First-principles data

baddeleyite (zirconia), Zr-site La (La(Zr)), charge -1, atom: Zr with 7 O at 1.98 to 2.27 Å, 4.0 Å from the defect; PBEsol ΔSCF on r2SCAN geometries (remark: such values missed their lab check, which had only other elements); change in zirconium 3d binding energy from its perfect-crystal value -0.29 eV